a (0001)-oriented MgSn(BO<sub>3</sub>)<sub>2</sub> surface in R-3 (terminated by a half layer of Mg over BO<sub>3</sub>, from the bulk band edges) was studied in r²SCAN, where its ionization energy equals 6.0 eV. Within r2SCAN+U, a (011)-oriented AgZnNiF<sub>6</sub> surface in C2/c (terminated by F over 2 F, from the bulk band edges) is found to have an ionization energy of 7.7 eV. Within HSE06, a (001)-oriented CaLa<sub>2</sub>Se<sub>4</sub> surface in I-42d (terminated by a half layer of La over 2 Se, from the bulk band edges) is found to have an ionization energy of 5.0 eV. The (010) surface of Mn2CrSbO6 in P21/c (ending in 2 O over MnO, from the bulk band edges) was studied in r2SCAN+U, where its ionization energy equals 5.6 eV. Within r2SCAN+rVV10, the (100) surface of NaAlTe2 in I4/mcm (ending in Te over NaAl, from the bulk band edges) is found to have an ionization energy of 5.8 eV. The (01-11) surface of Mg3Nb6O11 in P-3m1 (ending in Mg over Nb, from the bulk band edges) was studied in HSE06, where its ionization energy equals 2.8 eV. Within HSE06, a (01-1)-oriented Rb<sub>4</sub>Fe<sub>2</sub>S<sub>5</sub> surface in P-1 (terminated by Rb over 2 Rb, from the bulk band edges) is found to have an ionization energy of 4.2 eV. Within HSE06, the (10-1) surface of Sc2(SeO3)(SeO4)(TeO3) in P21/c (ending in half a plane of O over O, O, half a plane of O, 2 O, SeTe, O, Sc2O2, Se2O2, Sc2O2, O, SeTe, 2 O and 2 O, from the bulk band edges) is found to have an ionization energy of 8.5 eV. Within HSE06, a (110)-oriented SrGe<sub>2</sub>F<sub>6</sub> surface in C2/m (terminated by F over Ge, from the bulk band edges) is found to have an ionization energy of 6.9 eV. a (111)-oriented double perovskite Ba<sub>2</sub>YBiO<sub>6</sub> surface in Fm-3m (terminated by a half layer of Bi over BaO<sub>3</sub>, from the bulk band edges) was studied in r²SCAN, where its ionization energy equals 4.9 eV. Within HSE06, the (102) surface of BaCaO2 in Pnma (ending in Ba over O, Ba and O, from the bulk band edges) is found to have an ionization energy of 4.1 eV. Within r²SCAN, the (100) surface plane of GSO (Gd<sub>2</sub>SiO<sub>5</sub>) (terminated by O over Gd, O and SiO, from the bulk band edges) is found to have an ionization energy of 6.1 eV. Within HSE06, a (121)-oriented Ba<sub>2</sub>ScGaO<sub>5</sub> surface in Imma (terminated by Sc<sub>2</sub>O<sub>3</sub> over O, from the bulk band edges) is found to have an ionization energy of 5.9 eV. Within r²SCAN, a (100)-oriented Ba<sub>6</sub>Fe<sub>8</sub>S<sub>15</sub> surface in I4/m (terminated by S over a half layer of Ba, 2 S and 2 Fe, from the bulk band edges) is found to have an ionization energy of 4.2 eV. a (10-1)-oriented SrCa<sub>5</sub>O<sub>6</sub> surface in C2/m (terminated by SrCa<sub>5</sub>O<sub>6</sub> over SrCa<sub>5</sub>O<sub>6</sub>, from the bulk band edges) was studied in r²SCAN, where its ionization energy equals 4.3 eV. The (001) surface of ScNbIr2Sb2 in Pmn21 (ending in half a plane of Ir over Ir and NbSb, from the bulk band edges) was studied in r²SCAN, where its ionization energy equals 4.2 eV. Within HSE06, a (11-20)-oriented Ge<sub>3</sub>(PO<sub>4</sub>)F<sub>3</sub> surface in R3 (terminated by F over Ge, from the bulk band edges) is found to have an ionization energy of 8.0 eV. a (101)-oriented SrCu<sub>2</sub>(BO<sub>3</sub>)<sub>2</sub> surface in I-42m (terminated by O over Cu, from the bulk band edges) was studied in r²SCAN, where its ionization energy equals 5.2 eV. The (01-12) surface of TbFe3(BO3)4 in R32 (ending in O over TbBO (out of TbFeB2O2) and O, from the bulk band edges) was studied in HSE06 (remark: 4f levels left out), where its ionization energy equals 7.8 eV. a (1-11)-oriented SnW<sub>3</sub>(PO<sub>4</sub>)<sub>6</sub> surface in P1 (terminated by O over O and O, from the bulk band edges) was studied in r2SCAN+U, where its ionization energy equals 7.4 eV. The (001) surface plane of vlodavetsite (Ca<sub>2</sub>Al(SO<sub>4</sub>)<sub>2</sub>ClF<sub>2</sub>·4H<sub>2</sub>O) (terminated by F over 4 H, from the bulk band edges) was studied in r²SCAN, where its ionization energy equals 8.8 eV. a (011)-oriented Na<sub>4</sub>SnO<sub>4</sub> surface in P-1 (terminated by Na over NaO, from the bulk band edges) was studied in r²SCAN, where its ionization energy equals 4.8 eV. a (11-1)-oriented α-LaSc<sub>3</sub>(BO<sub>3</sub>)<sub>4</sub> surface (terminated by O over 2 O, from the bulk band edges) was studied in HSE06, where its ionization energy equals 7.7 eV. a (010)-oriented Ca<sub>2</sub>Co<sub>3</sub>O<sub>8</sub> surface in P-1 (terminated by O over O and Ca, from the bulk band edges) was studied in r2SCAN+U, where its ionization energy equals 5.7 eV.